DFT results

[r²SCAN] Ir4Y3Ca3Ge2Si4 (No. 38): total magnetic moment per atom = 0.00 μ_B/atom
[r2SCAN+rVV10] RbY2ThSb2Te2 (R-3m): total magnetic moment per atom = 0.00 μ_B/atom
[r2SCAN+rVV10] SnAl3In4Zn2MgSbN12 (No. 1): total magnetic moment per atom = 0.00 μ_B/atom
[r2SCAN+rVV10] ReW2VZr2O16 (No. 6): total magnetic moment per atom = 0.00 μ_B/atom
[r²SCAN] RuRhZn6 (Fm-3m): total magnetic moment per atom = 0.00 μ_B/atom
[r²SCAN] sodium germanate (No. 9): total magnetic moment per atom = 0.00 μ_B/atom
[r2SCAN+rVV10] magnesium tin nitride (No. 227): total magnetic moment per atom = 0.00 μ_B/atom
[r²SCAN] BaMg20B32 (P6/mmm): total magnetic moment per atom = 0.00 μ_B/atom
[r²SCAN] ditantalum boride (No. 87): total magnetic moment per atom = 0.00 μ_B/atom
[r²SCAN] Sr7Y5Os4O24 (P1): total magnetic moment per atom = 0.00 μ_B/atom
[r²SCAN] BaSrTh2Sc4Pt2Ge2N2 (P4/nmm): total magnetic moment per atom = 0.00 μ_B/atom
[HSE06+D3] AlIn3N4H2Cl2 (No. 11): total magnetic moment per atom = 0.00 μ_B/atom
[HSE06] Al3Ga3Au2Ag4O12 (No. 12): total magnetic moment per atom = 0.00 μ_B/atom
[r2SCAN+rVV10] Ba2C3 (C2/m): total magnetic moment per atom = 0.00 μ_B/atom
[r²SCAN] Chevrel-phase lanthanum molybdenum sulfide: total magnetic moment per atom = 0.00 μ_B/atom
[r²SCAN] Y3Si6N11 (No. 100): total magnetic moment per atom = 0.00 μ_B/atom